DFT results

crystal, space group, system, functional, remark, lowest eigenvalue of the elastic dipole tensor in charge state 0 (positive for lattice expansion) [eV], intermediate eigenvalue of the elastic dipole tensor in charge state 0 (positive for lattice expansion) [eV], largest principal value of the elastic dipole tensor in charge state 0 (positive for lattice expansion) [eV]
monoclinic HfO2, P21/c, "N on O's site next to Nb on Hf's site, in its lowest form at each charge", r2SCAN, not checked against measurements, -4.8, -2.4, -0.9